Computed values

Ga9Ni2Y3 in Immm, no. 71; r2SCAN meta-GGA; formation energy: -0.62 eV per atom